First-principles data

r²SCAN run on Mn2WGa (Fm-3m) finished: modulus of elasticity in shear = 62 GPa, Young's modulus (Y) = 163 GPa
r²SCAN run on monoclinic SrNdCrRuO6 (P2_1, no. 4) (remark: 4f moments left out) finished: magnetization M = 0.00 Bohr magnetons per atom